| Formula | Symmetry | Case | Method | Remark | Result |
|---|---|---|---|---|---|
| Zr₃La₄O₁₂ | R3̄, No. 148 | neutral Zr vacancy (V_{Zr}) (site 1 of 2), periodic cell with 38 atoms | DFT (r2SCAN) | - | total magnetization of the cell 4 μ_B; highest spin moment of any atom 0.626 μ_B |
| chalcopyrite SnZnP₂ | I4̄2d, No. 122 | Co-on-Sn substitution (Co_{Sn}), 1 out of 8 | SCAN | - | total magnetization of the cell 1 μ_B; highest spin moment of any atom 1.339 μ_B |
| zinc-blende HgSe | - | Co-on-Hg substitution (Co_{Hg}), with 6.25% cobalt | DFT (r2SCAN) | - | total magnetization of the cell 2.926 μ_B; highest spin moment of any atom 2.391 μ_B |
| SnCdK₂ | Cmcm, No. 63 | neutral Sn interstitial (Snᵢ), periodic cell with 32 atoms | hybrid DFT (HSE06) | - | total magnetization of the cell 0.000 μ_B; highest spin moment of any atom 0.000 μ_B |
| vacancy-ordered double perovskite TiK₂Cl₆ | - | Ba-on-K substitution (Ba_{K}), 1 out of 8 | r2SCAN+D3(BJ) | - | total magnetization of the cell 1 μ_B; highest spin moment of any atom 0.235 μ_B |
| CoCl₃ | - | neutral Co vacancy (V_{Co}) in a sheet, periodic cell with 32 atoms | DFT (r2SCAN) | - | total magnetization of the cell 7 μ_B; highest spin moment of any atom 2.865 μ_B |
| RuY₆I₁₀ | P1̄, No. 2 | neutral interstitial O atom (Oᵢ), periodic cell with 34 atoms | DFT (LDA) | - | total magnetization of the cell 0.008 μ_B; highest spin moment of any atom 0.270 μ_B |
| PuSrO₄ | R3̄m, No. 166 | neutral O vacancy (V_{O}) (10-fold site), periodic cell with 24 atoms | DFT-PBEsol | - | total magnetization of the cell 10 μ_B; highest spin moment of any atom 2.502 μ_B |
| CaZnAsH | R-3m | neutral Ca interstitial, 56-atom cell | PBEsol+D3(BJ) | doubtful | total magnetization of the cell 0.499 μ_B; highest spin moment of any atom 0.027 μ_B |
| In2Ga2SSe3 | P3m1 | neutral Ga vacancy (site 1 of 2), 32-atom cell | r2SCAN+D3(BJ) | - | total magnetization of the cell 1 μ_B; highest spin moment of any atom 0.100 μ_B |
| Na2LiScCl6 | R3 | Cd substituting for Na (site 2 of 2), 1 in 6 | TASK | - | total magnetization of the cell 1 μ_B; highest spin moment of any atom 0.413 μ_B |
| Al₂RuTi | F4̄3m, No. 216 | neutral Ti-on-Ru antisite (Ti_{Ru}), periodic cell with 32 atoms | DFT (LDA) | doubtful: the moment doesn't fit the electron count, so bands are partly filled on this k-mesh | total magnetization of the cell 3.012 μ_B; highest spin moment of any atom 0.918 μ_B |
| zinc-blende ZnSe | F-43m | Ni substituting for Zn, 12.5% Ni | DFT (LDA) | doubtful: the moment doesn't fit the electron count, so bands are partly filled on this k-mesh | total magnetization of the cell 1.879 μ_B; highest spin moment of any atom 1.130 μ_B |
| Sr2RuFeO6 | C2/m | neutral Ru vacancy, 40-atom cell | DFT (r2SCAN) | - | total magnetization of the cell 23.96 μ_B; highest spin moment of any atom 3.062 μ_B |
| Sc6AlN7 | R-3m | Ge substituting for N (site 1 of 4), 4.76% Ge | DFT-PBEsol | doubtful | total magnetization of the cell 0.199 μ_B; highest spin moment of any atom 0.051 μ_B |
| alpha-UH₂O₄ | - | Nb-on-U substitution (Nb_{U}), 1 out of 8 | PBEsol+U+D3(BJ)-ATM | - | total magnetization of the cell 0.985 μ_B; highest spin moment of any atom 0.123 μ_B |
| Cu₂Ba₃Rb₂Sb₂S₁₀ | C2/m, No. 12 | neutral Sb-on-S antisite (Sb_{S}) (next to 1 Cu and 1 S), periodic cell with 38 atoms | vdW-DF-cx | - | total magnetization of the cell 0.998 μ_B; highest spin moment of any atom 0.469 μ_B |
| Sn₂SrTe₃ | Pmc2₁, No. 26 | neutral Te-on-Sn antisite (Te_{Sn}) (6-fold site), periodic cell with 24 atoms | TASK | - | total magnetization of the cell 2 μ_B; highest spin moment of any atom 0.516 μ_B |
| VMgO₃ | Cmcm, No. 63 | S-on-O substitution (S_{O}) (2-fold site), 1 out of 24 | DFT (LDA) | - | total magnetization of the cell 8 μ_B; highest spin moment of any atom 1.167 μ_B |
| ordered BaZr₀.₅Ti₀.₅O₃ | Fm3̄m, No. 225 | In-on-Ti substitution (In_{Ti}), 1 out of 4 | r2SCAN+rVV10 | doubtful | total magnetization of the cell 0.997 μ_B |
| Ag₄TeO₄S | P2₁3, No. 198 | Fe-on-Ag substitution (Fe_{Ag}) (6-fold site), 1 out of 16 | DFT-PBEsol | doubtful: the moment doesn't fit the electron count, so bands are partly filled on this k-mesh | total magnetization of the cell 3.25 μ_B; highest spin moment of any atom 2.905 μ_B |
| Al₂SiO₅ | Pnnm, No. 58 | Cd-on-Al substitution (Cd_{Al}) (5-fold site), 1 out of 8 | DFT (LDA) | - | total magnetization of the cell 0.995 μ_B; highest spin moment of any atom 0.170 μ_B |
| monoclinic NbLaO₄ | - | Re-on-Nb substitution (Re_{Nb}), 1 out of 4 | TASK | - | total magnetization of the cell 2 μ_B; highest spin moment of any atom 1.671 μ_B |
| PbVAsO6 | P312 | neutral O vacancy, 27-atom cell | AM05 | - | total magnetization of the cell 2 μ_B; highest spin moment of any atom 0.744 μ_B |
| Li7TaO6 | R3 | Mn substituting for Li (site 1 of 3), 1 in 14 | LDA+U | - | total magnetization of the cell 4 μ_B; highest spin moment of any atom 4.221 μ_B |
| Zn3Ga2Si3N8 | Cmm2 | neutral Zn-on-Ga antisite (next to 2 N), 32-atom cell | DFT (r2SCAN) | doubtful | total magnetization of the cell 0.333 μ_B; highest spin moment of any atom 0.134 μ_B |
| fergusonite NbLuO₄ | C2/c, No. 15 | Ca-on-Lu substitution (Ca_{Lu}), 1 out of 4 | hybrid DFT (HSE06) | doubtful | total magnetization of the cell 0.250 μ_B; highest spin moment of any atom 0.045 μ_B |
| InCr3VTe8 | R3m | neutral Te vacancy (next to 3 Cr), 26-atom cell | HISS | - | total magnetization of the cell 22 μ_B; highest spin moment of any atom 3.707 μ_B |
| AlSCl | P21/m | neutral Al vacancy, 48-atom cell | r2SCAN+D3(BJ) | - | total magnetization of the cell 1 μ_B; highest spin moment of any atom 0.354 μ_B |
| ordered In₁.₅Al₀.₅O₃ | R3̄, No. 148 | Cd-on-Al substitution (Cd_{Al}) (site 1 of 2), 1 out of 4 | DFT (r2SCAN) | - | total magnetization of the cell 1 μ_B; highest spin moment of any atom 0.099 μ_B |
| Pt₂SnHfSe₈ | P2/m, No. 10 | vanadium-on-Hf substitution, 1 out of 4 | rVV10 | doubtful: the moment doesn't fit the electron count, so bands are partly filled on this k-mesh | total magnetization of the cell 1.464 μ_B; highest spin moment of any atom 1.556 μ_B |
| triclinic TaBiO₄ | - | Ru-on-Ta substitution (Ru_{Ta}) (site 1 of 2), 1 out of 4 | mTASK | - | total magnetization of the cell 3 μ_B |